Computed values

Al1 N1 [P63mc], (10-10) cleavage through a layer of substitutional In on Al sites, wurtzite, 1.62 In atoms/nm² (1 per 4 primitive surface cells), charge-neutral supercell, cleaved across an interlayer spacing of 1.79 Å, both faces terminated by Al and N / r2SCAN+rVV10 on r2SCAN geometries (remark: not checked against measurements; may depend on the slab's thickness) / segregation energy per In atom from the bulk to the relaxed fracture surface (negative for an embrittler) -0.65 eV / relative change in relaxed cleavage energy compared with the pristine crystal -3.2 % / relaxed cleavage energy (sum over both faces) 5.07 J/m²